First-principles data

crystal; space group; functional; remark; elastic stiffness coefficient c11 [GPa]; elastic stiffness coefficient c12 [GPa]; elastic stiffness coefficient c13 [GPa]; elastic stiffness coefficient c33 [GPa]; elastic stiffness coefficient c44 [GPa]
AgCuIn2; P3m1; SevenNet-0 (machine-learned potential); -; 52.45; 50.88; 53.86; 73.76; 0.27
HfAlCN; No. 156; PBEsol; doubtful: the cell is unstable against strain in DFT; 434.9; 117.1; 11.05; 592.8; -89.12